Calculated properties

PBEsol predicts that Ag<sub>2</sub>Mg<sub>2</sub>AlV<sub>3</sub>O<sub>12</sub> (#9) has a net magnetization of 0.00 μB per atom. r2SCAN predicts that Rh<sub>2</sub>ZnTe (#166) has a net magnetization of 0.00 μB per atom. r²SCAN+rVV10 predicts that Rb5Ga12Ge14As8 (F-43m) has a net magnetization of 0.00 μB per atom. r²SCAN+rVV10 predicts that Zr<sub>4</sub>Cu<sub>2</sub>Si<sub>5</sub>S<sub>3</sub> (#99) has a net magnetization of 0.00 μB per atom. r2SCAN gives Sc<sub>2</sub>AsP (#194) a net magnetization of 0.00 μB per atom. r2SCAN predicts that NdAlF<sub>6</sub> (#148) (remark: 4f moments left out) has a net magnetization of 0.00 μB per atom. PBEsol predicts that Ta<sub>3</sub>SiB<sub>4</sub> (#47) has a net magnetization of 0.00 μB per atom. r2SCAN gives ZnAs2O4 (P42/mbc) a net magnetization of 0.00 μB per atom. r2SCAN gives Ta5Nb2Te (Pmmm) a net magnetization of 0.00 μB per atom. r²SCAN+U predicts that AlTi15O32 (I-4m2) (remark: the magnetic order is undecided) has a net magnetization of 0.02 μB per atom. r2SCAN gives BaNb<sub>2</sub>Al<sub>20</sub> (#227) a net magnetization of 0.00 μB per atom. r2SCAN predicts that Sr4Sn2MoO10 (P21/c) has a net magnetization of 0.00 μB per atom.